{"formula": "Ca2In2S5", "sg": "P-3m1, No. 164", "case": "T = 300 K", "xc": "r2SCAN+rVV10", "median MFP of heat-carrying phonons [nm]": 41, "v_median of heat-carrying phonons [km s⁻¹]": 2.2, "median lifetime of heat-carrying phonons [ps]": 19}
{"formula": "Cr3Ge", "sg": "Pm-3n", "case": "at 600 K", "xc": "r2SCAN", "median MFP of heat-carrying phonons [nm]": 11, "v_median of heat-carrying phonons [km s⁻¹]": 2.8, "median lifetime of heat-carrying phonons [ps]": 4.1}
{"formula": "Rb2HgSnTe4", "sg": "I-42m, No. 121", "case": "T = 300 K", "xc": "r2SCAN+rVV10", "median MFP of heat-carrying phonons [nm]": 15, "v_median of heat-carrying phonons [km s⁻¹]": 1.2, "median lifetime of heat-carrying phonons [ps]": 11}
{"formula": "MnScInS4", "sg": "Imma, No. 74", "case": "T = 600 K", "xc": "r2SCAN", "median MFP of heat-carrying phonons [nm]": 53, "v_median of heat-carrying phonons [km s⁻¹]": 2.8, "median lifetime of heat-carrying phonons [ps]": 15}
{"formula": "tin(IV) pyrophosphate", "sg": "P-1, No. 2", "case": "T = 600 K", "xc": "r2SCAN", "median MFP of heat-carrying phonons [nm]": 4.7, "v_median of heat-carrying phonons [km s⁻¹]": 3.1, "median lifetime of heat-carrying phonons [ps]": 1.5}
{"formula": "Ba3Cu2RuO9", "sg": "P-3m1, No. 164", "case": "T = 300 K", "xc": "r2SCAN", "median MFP of heat-carrying phonons [nm]": 6.4, "v_median of heat-carrying phonons [km s⁻¹]": 2.7, "median lifetime of heat-carrying phonons [ps]": 2.7}
{"formula": "Rb2NaRhF6", "sg": "Fm-3m, No. 225", "case": "T = 300 K", "xc": "r2SCAN", "median MFP of heat-carrying phonons [nm]": 18, "v_median of heat-carrying phonons [km s⁻¹]": 2.1, "median lifetime of heat-carrying phonons [ps]": 6.7}
{"formula": "Mo", "sg": "Im-3m", "case": "at 600 K", "xc": "r2SCAN", "median MFP of heat-carrying phonons [nm]": 53, "v_median of heat-carrying phonons [km s⁻¹]": 3.0, "median lifetime of heat-carrying phonons [ps]": 13}